[r2SCAN+rVV10] amorphous InGaZnO4 with 6.9 OH/nm², band of the bend of OH bonded to Ga (mixed with the rock of CH3 bonded to Si; one mode per cell) at the reacting site after the step O-H* + SiMe3(NMe2) → O-SiMe3* + HNMe2, simulation cell of 1.2 nm² (remark: one small patch, and a learned potential made the glass; the product may have lower forms): participation of the named motion in the band = 59 %